Simulation summary

Crystal	Space group	System	Functional	Remark	Result
3C-silicon carbide	F-43m	Hf(C) defect, charge state +2, Hf relaxed off-center, resembling an interstitial–vacancy pair, free-carrier scattering neglected	r2SCAN + T-matrix and Boltzmann transport	this method missed its lab check on dopants that give free carriers; the defect's scattering is probably a little low; may not be converged in the phonon mesh	lattice heat conductivity for 1 × 10¹⁷ defects per cubic centimetre at room temperature 497 W/(m·K); κ_lat(300 K) at a defect concentration of 1×10¹⁸ cm⁻³ 450 W/(m·K); phononic thermal conductivity at room temperature with 1 × 10¹⁹ defects per cubic centimetre 303 W/(m·K); κ_latt(300 K) at a defect concentration of 1×10²⁰ cm⁻³ 118 W/(m·K)
diamond (carbon)	-	H(i) defect, charge-neutral, 1 unpaired spin	PBEsol (partly with r2SCAN force constants) + T-matrix and Boltzmann transport	the same calculation in r2SCAN missed its lab check; leaves out scattering by the defect's spin or reorientation; from a small supercell, whose images affect the defect strongly	lattice heat conductivity for 1 × 10¹⁷ defects per cubic centimetre at room temperature 2310 W/(m·K); κ_lat(300 K) at a defect concentration of 1×10¹⁸ cm⁻³ 2270 W/(m·K); phononic thermal conductivity at room temperature with 1 × 10¹⁹ defects per cubic centimetre 1980 W/(m·K); κ_latt(300 K) at a defect concentration of 1×10²⁰ cm⁻³ 1200 W/(m·K); lattice thermal conductivity at room temperature for a defect concentration of 1 × 10²¹ cm⁻³ 545 W/(m·K)